DFT results

Task: estimate the vdW-DF2 result for InB7P6As2 (P3m1).
Answer: DOS within ~0.4 eV of EF 0.120 states/eV per atom

Q: What does WC give for Pd2AuTl (Fm-3m)?
A: The DOS within ~0.4 eV of EF is 0.421 states/eV per atom.

Task: estimate the PBEsol result for TiRuSi (Pnma) (-1% uniaxial strain along [010]) (remark: doubtful: the average over energy may be far from the value at the Fermi level itself, and can even change the other way).
Answer: DOS within ~0.4 eV of EF 0.611 states/eV per atom

Q: What does vdW-DF-C09 give for FeMoSe4Cl (P4/nmm)?
A: The DOS within ~0.4 eV of EF is 0.728 states/eV per atom and the largest local spin magnetic moment μ_spin is 3.055 μ_B.

Task: estimate the HSE06 result for HfNi6Ge6 (P6/mmm).
Answer: DOS within ~0.4 eV of EF 0.388 states/eV per atom

Task: estimate the optPBE-vdW result for CaEu2Al6Ge6 (P-31m).
Answer: DOS within ~0.4 eV of EF 1.025 states/eV per atom, electron spin polarization in an energy window around EF 88.20 % and largest local spin magnetic moment μ_spin 6.525 μ_B

Q: What does vdW-DF3-opt2 give for BaPbTiNbO6 (I4/mmm) (at 1.5 GPa)?
A: The DOS within ~0.4 eV of EF is 0.239 states/eV per atom.

Q: What does BLYP give for HfMn3Ga8 (P3m1) (at 1.5 GPa)?
A: The DOS within ~0.4 eV of EF is 0.489 states/eV per atom, the electron spin polarization in an energy window around EF is -7.20 % and the largest local spin magnetic moment μ_spin is 3.540 μ_B.